First-principles data

[RPBE] molybdenum at a Σ3 (112)[1-10] symmetrical tilt grain boundary in face-centered cubic copper, solute concentration per unit boundary area: 1.6 nm⁻² (remark: the same calculation in r2SCAN missed its lab check): strongest-binding-site segregation energy, relative to the most stable site in bulk Cu (negative if bound) = -0.15 eV